First-principles data

Crystal, System, Method, Remark, "Initial mean ICOHP of intact N–Ga backbonds, surface N later bonded to 1 added H [eV]", "ICOHP_avg,after of retained N–Ga back bonds for surface N coordinated by 1 added H [eV]"
surface formed by adsorbing HBr on bare GaN(10-10) at an areal density of 4.1 nm⁻², 0.99 nm² cell, r2SCAN+rVV10, from a provisional projection, -7.05, -5.62